Calculated properties

compound & case & functional & remark & result \\
\hline
elemental silicon & $\mathrm{H_{i}}$–$\mathrm{O_{i}}$ pair, charge +1, Cs symmetry, local vibrational mode: the highest of 4, an asymmetric Si-H-Si stretch & HSE06 at r2SCAN's lattice & rough, as the stretch pulls hard on its neighbours & harmonic frequency calculated in the 64-atom host supercell with one k-point 1934 cm-1 \\
amorphous SiO2 with 4.1 OH per nm² & band of the torsion of OH bonded to Si (mixed with the motion of the slab's own bonds; one mode per cell) at the reacting site after the step O-H* + SiMe3Cl → O-SiMe3* + HCl, 1.5 nm² cell & DFT-PBEsol & such values missed their lab check in r2SCAN+rVV10; one small patch, and a learned potential made the glass; the product may have lower forms; less sure, as it couples to atoms that were held & harmonic vibrational frequency 802 cm-1 \\